Calculated properties

With r2SCAN, we obtain for orthorhombic Ag$_{4}$Zn$_{2}$Al (space group Cmmm) a g(E$_{F}$) of 0.30 per eV per atom. Calculations on A-site-ordered BaPrMn$_{2}$O$_{6}$ with r²SCAN+U yield a V/N of 11.9 Å³ per atom.